DFT results

We ran PBEsol on HSE06 geometries on a pair made of Sc on the Ga site and Mn on the Ga site (ScGa–MnGa) in wurtzite GaN (P6$_{3}$mc, hexagonal) (charge -1, spin 5/2, about Cs symmetry, nucleus: Ga with 4 N at 1.91 to 1.97 Å, 3.17 Å from the atom with the most spin) and found that its C$_{Q}$(⁶⁹Ga) is -11.7 MHz and its ∫(ρ↑ − ρ↓) dV over the atom's Voronoi cell is 0.011 electrons.